Simulation summary

When SrCu2Zn3 (Cmcm, orthorhombic) is calculated with DFT-r2SCAN, the mean energy for a set of vacant lattice sites is 1.14 eV.